Relaxed structures from a DFT study of RuCp2 adsorbed on Co(0001), with a full layer of H in fcc hollows

They can include metastable forms and reference structures, such as a clean host or a free molecule. Learned potentials proposed many of the starting structures, and made any amorphous part.

A slab (C10Co64H26Ru, net moment 115.7 μB), relaxed in r2SCAN+rVV10 with the first 32 atoms held:
101
Lattice="9.8533 0 0 -4.9267 8.5332 0 0 0 28" pbc="T T F"
Co 0 1.422 5
Co 2.463 1.422 5
Co 4.927 1.422 5
Co 7.39 1.422 5
Co -1.232 3.555 5
Co 1.232 3.555 5
Co 3.695 3.555 5
Co 6.158 3.555 5
Co -2.463 5.689 5
Co 0 5.689 5
Co 2.463 5.689 5
Co 4.927 5.689 5
Co -3.695 7.822 5
Co -1.232 7.822 5
Co 1.232 7.822 5
Co 3.695 7.822 5
Co 1.232 0.711 7.001
Co 3.695 0.711 7.001
Co 6.158 0.711 7.001
Co 8.622 0.711 7.001
Co 0 2.844 7.001
Co 2.463 2.844 7.001
Co 4.927 2.844 7.001
Co 7.39 2.844 7.001
Co -1.232 4.978 7.001
Co 1.232 4.978 7.001
Co 3.695 4.978 7.001
Co 6.158 4.978 7.001
Co -2.463 7.111 7.001
Co 0 7.111 7.001
Co 2.463 7.111 7.001
Co 4.927 7.111 7.001
Co -0.025 1.436 9.054
Co 2.439 1.436 9.054
Co 4.903 1.436 9.054
Co 7.365 1.435 9.054
Co -1.256 3.569 9.052
Co 1.207 3.569 9.054
Co 3.67 3.569 9.054
Co 6.133 3.569 9.052
Co -2.488 5.702 9.052
Co -0.024 5.703 9.053
Co 2.439 5.703 9.056
Co 4.901 5.703 9.054
Co -3.72 7.836 9.053
Co -1.256 7.835 9.053
Co 1.207 7.836 9.055
Co 3.67 7.836 9.055
Co 1.206 0.728 11.031
Co 3.673 0.727 11.03
Co 6.137 0.727 11.036
Co 8.597 0.726 11.037
Co -0.023 2.853 11.037
Co 2.439 2.856 11.041
Co 4.902 2.853 11.037
Co 7.366 2.853 11.033
Co -1.253 4.995 11.028
Co 1.211 4.992 11.035
Co 3.669 4.992 11.036
Co 6.132 4.995 11.028
Co -2.487 7.117 11.035
Co -0.025 7.12 11.038
Co 2.439 7.124 11.04
Co 4.904 7.121 11.039
H 2.443 0.009 11.94
H -0.018 4.276 11.95
H 7.369 4.279 11.938
H 4.909 0.01 11.952
H 7.369 0.012 11.964
H 9.831 0.01 11.955
H 1.211 2.144 11.969
H 3.674 2.144 11.968
H 6.137 2.147 11.968
H 8.601 2.147 11.967
H 2.443 4.278 11.965
H 4.903 4.276 11.951
H -1.252 6.412 11.969
H 1.209 6.411 11.968
H 3.676 6.412 11.967
H 6.138 6.411 11.968
H -1.129 4.49 14.037
H 6.021 4.534 14.04
H -1.077 8.181 14.045
H -3.779 8.224 14.059
C -1.765 4.516 14.909
C 6.66 4.539 14.91
C -3.138 8.192 14.927
C -1.709 8.169 14.92
Ru -2.449 6.35 15.877
C -1.322 4.525 16.266
C 6.22 4.563 16.269
C -1.262 8.135 16.275
C -3.573 8.172 16.287
H -0.295 4.507 16.597
H 5.194 4.579 16.601
H -0.233 8.116 16.602
H -4.598 8.186 16.624
C -2.477 4.554 17.107
C -2.413 8.136 17.121
H -2.475 4.566 18.186
H -2.408 8.116 18.2

A slab (C10Co64H26Ru, net moment 115.7 μB), relaxed in r2SCAN+rVV10 with the first 32 atoms held:
101
Lattice="9.8533 0 0 -4.9267 8.5332 0 0 0 28" pbc="T T F"
Co 0 1.422 5
Co 2.463 1.422 5
Co 4.927 1.422 5
Co 7.39 1.422 5
Co -1.232 3.555 5
Co 1.232 3.555 5
Co 3.695 3.555 5
Co 6.158 3.555 5
Co -2.463 5.689 5
Co 0 5.689 5
Co 2.463 5.689 5
Co 4.927 5.689 5
Co -3.695 7.822 5
Co -1.232 7.822 5
Co 1.232 7.822 5
Co 3.695 7.822 5
Co 1.232 0.711 7.001
Co 3.695 0.711 7.001
Co 6.158 0.711 7.001
Co 8.622 0.711 7.001
Co 0 2.844 7.001
Co 2.463 2.844 7.001
Co 4.927 2.844 7.001
Co 7.39 2.844 7.001
Co -1.232 4.978 7.001
Co 1.232 4.978 7.001
Co 3.695 4.978 7.001
Co 6.158 4.978 7.001
Co -2.463 7.111 7.001
Co 0 7.111 7.001
Co 2.463 7.111 7.001
Co 4.927 7.111 7.001
Co -0.024 1.437 9.053
Co 2.438 1.437 9.054
Co 4.901 1.436 9.052
Co 7.366 1.436 9.052
Co -1.257 3.57 9.052
Co 1.207 3.571 9.054
Co 3.67 3.57 9.052
Co 6.133 3.571 9.052
Co -2.487 5.704 9.054
Co -0.025 5.703 9.054
Co 2.438 5.703 9.055
Co 4.901 5.704 9.053
Co -3.72 7.836 9.055
Co -1.257 7.836 9.054
Co 1.206 7.836 9.053
Co 3.67 7.836 9.054
Co 1.207 0.725 11.041
Co 3.666 0.724 11.031
Co 6.134 0.731 11.032
Co 8.6 0.722 11.029
Co -0.019 2.861 11.032
Co 2.437 2.858 11.036
Co 4.907 2.852 11.031
Co 7.358 2.858 11.034
Co -1.255 4.992 11.038
Co 1.207 4.993 11.038
Co 3.667 4.995 11.033
Co 6.138 4.994 11.028
Co -2.486 7.125 11.039
Co -0.025 7.121 11.035
Co 2.44 7.122 11.037
Co 4.9 7.125 11.04
H 4.902 0.011 11.945
H 7.369 0.013 11.95
H 8.602 2.15 11.938
H 4.905 4.279 11.937
H 2.442 0.012 11.966
H 9.831 0.012 11.966
H 1.21 2.146 11.967
H 3.672 2.144 11.954
H 6.138 2.146 11.978
H -0.023 4.278 11.965
H 2.443 4.276 11.962
H 7.372 4.276 11.956
H -1.253 6.411 11.967
H 1.21 6.416 11.967
H 3.674 6.411 11.97
H 6.136 6.413 11.96
H 6.234 4.717 14.019
H 5.881 0.174 14.056
H 8.189 1.574 14.06
H 3.927 3.313 14.071
C 6.41 0.524 14.929
C 7.632 1.265 14.931
C 4.494 3.637 14.931
C 5.714 4.38 14.903
Ru 6.07 2.46 15.882
C 6.016 0.319 16.286
C 7.993 1.518 16.289
C 4.151 3.405 16.297
C 6.124 4.607 16.252
H -0.985 2.054 16.623
H 3.281 2.872 16.65
H -2.847 5.144 16.563
H 0.21 8.322 16.616
C 6.994 0.933 17.127
C 5.158 4.005 17.114
H 6.982 0.95 18.206
H 5.182 4.005 18.193
